Computed values

zinc-blende GaP (space group F-43m), Pt on Ga's site, charge -2, spin 1/2, about Cs symmetry, nucleus: P with 4 Ga at 2.35 to 2.38 Å, 5.88 Å from the atom with the most spin
functional: HSE06 hybrid DFT
remark: the isotropic part lacks core polarization
isotropic ³¹P hyperfine coupling constant: 38.3 MHz
anisotropic part of the ³¹P hyperfine tensor, (A∥ − a_iso)/2: 4.22 MHz

zircon-type ZrSiO4, (P_{Si}–Al_{Si}) defect complex, charge +1, spin 1/2, about Cs symmetry, nucleus: P with 4 O at 1.54 Å, part of the defect, 5.24 Å from the atom with the most spin
functional: r2SCAN on HSE06 geometries
remark: the isotropic part lacks core polarization
isotropic ³¹P hyperfine coupling constant: -0.34 MHz
anisotropic part of the ³¹P hyperfine tensor, (A∥ − a_iso)/2: 0.19 MHz